[r2SCAN on HSE06 geometries] monoclinic HfO2 in P21/c, Lu on Hf's site, charge +1, spin 1, about C1 symmetry, nucleus: Hf with 7 O at 2.05 to 2.19 Å, 3.84 Å from the atom with the most spin (remark: a lower, rearranged state exists): net spin on the atom (in its Voronoi cell) = -0.018 electrons
[rev-vdW-DF2] Rh in place of one Cu atom 3.6 Å below the Cu(100) surface (remark: this method missed its lab check on pure metals): substitution energy (Rh taken from solid Rh, Cu returned to solid Cu) = 0.00 eV, segregation energy (from the like site 5.4 Å deep, negative if this site is favored) = 0.01 eV
[DFT-HSE06] diamond-cubic Ge in Fd-3m, Ga_Ge–S_Ge complex, μ_tot(q = 0) = 1 μB, μ_tot(q = -1) = 0 μB (remark: it has rearranged away from the named sites): mass-weighted displacement ΔQ between the charge states (0/-1) = 6.60 amu^½ Å, largest displacement of an atom between the charge states (0/-1) = 0.81 Å
[DD-RSH-CAM] ordered Mg0.5Zn0.5Se in P-4m2, Ta_Zn, atomically ordered alloy: distance from the Ta atom to its nearest neighbour, Se (charge +3) = 2.41 Å, displacement of the Ta atom from the lattice site (charge +3) = 0.01 Å, distance from the Ta atom to its nearest neighbour, Se (charge +2) = 2.45 Å, displacement of the Ta atom from the lattice site (charge +2) = 0.01 Å, distance from the Ta atom to its nearest neighbour, Se (charge +1) = 2.53 Å, displacement of the Ta atom from the lattice site (charge +1) = 0.00 Å
[HSE06 on r2SCAN geometries] amorphous InGaZnO_x (In/Ga/Zn molar ratio 10/1/1), H atom (of a hydroxyl; nearest O at 0.976 and 2.02 Å; its O has In at 2.20 Å (which has 4 O), Zn at 2.30 Å (5 O), In at 2.37 Å (6 O)) at interstitial H (charge -1; as a hydroxyl; nearest metals Ga at 2.7 Å, Zn at 2.7 Å, In at 2.8 Å, In at 3.0 Å and In at 3.2 Å) (remark: such values missed their lab check, which had only other elements; a learned potential made the glass; it may ionize in a larger cell; metals trap two of the electrons, and in HSE06 such forms are almost never as stable as charge +1; includes a lasting rearrangement of the glass): quadrupole coupling C_Q of ²H = 0.266 MHz, field-gradient asymmetry η = 0.02
[HSE06 on r2SCAN geometries] a-GaZnO (Ga:Zn = 1:2), O atom (bonded to 4 Zn; 3.53 Å from the defect) at an O vacancy (charge 0; the missing O was bonded to 1 Ga and 2 Zn; nearest metals Zn at 1.3 Å, Ga at 1.6 Å, Zn at 2.2 Å, Zn at 3.4 Å and Ga at 3.4 Å) (remark: such values missed their lab check; a learned potential made the glass): quadrupole coupling C_Q of ¹⁷O = 1.29 MHz
[PBE0-D3(BJ)//ωB97X-D3(BJ)] gas-phase ion-pair formation e⁻ + MoCl4(thf)2 → MoCl3(thf)2⁺ + Cl⁻ + e⁻, thf: tetrahydrofuran (remark: not checked against measurements): thermochemical threshold energy at 0 K = 5.64 eV
[DFT-r2SCAN] diamond cubic Si, Al_Si–C_i complex, net magnetization 1 μB (q = 0), 0 μB (q = -1), metastable geometry for q = -1 (remark: such barriers missed their lab check, and real ones can be far lower): classical capture barrier from the configuration-coordinate curves (electron capture at charge 0) = 0.01 eV, Marcus capture barrier (electron capture at charge 0) = 0.01 eV, Marcus capture barrier (hole capture at charge -1) = 1.18 eV
[r2SCAN+rVV10] antipolar Pbca phase of HfO2 with Y and V substituted on 6.25% and 6.25% of the cation sites, respectively, cell and ions relaxed to zero stress, single Hf28Y2V2O64 SQS cell: mean Bader charge of Y = 2.25 e, mean Bader charge of Hf = 2.73 e, mean Bader charge of V = 2.35 e, mean Bader charge of O = -1.34 e
[ωB97M(2) with measured sublimation enthalpies] reaction Ni(acac)2(g) + 13/11 SiH4(g) → Ni(s) + 13/11 SiH3OC(CH3)(CHC(CH3)(O))(g) + 4/11 CH3C(CH2)OH(g) + 13/11 C2H4(g) + 7/11 CO2(g), acac: acetylacetonate (remark: the same calculation in ωB97M-V missed its lab check): reaction enthalpy at 298 K = 0.50 eV
[DFT-r2SCAN] an SnS-type monolayer of PbGeTe2 (Ge and Te above, Pb and Te below), uniform polarization reversal at fixed lattice (remark: not checked against measurements): switching barrier = 123.04 meV per 4-atom cell
[DFT-r2SCAN] a-InGaO (In:Ga = 1:5), In atom (bonded to 4 O at 2.02 to 2.08 Å), undefected host, quenched structure no. 8 (remark: such values missed their lab check, which had only other elements; a learned potential made the glass): quadrupole coupling C_Q of ¹¹⁵In = 230 MHz, field-gradient asymmetry η = 0.86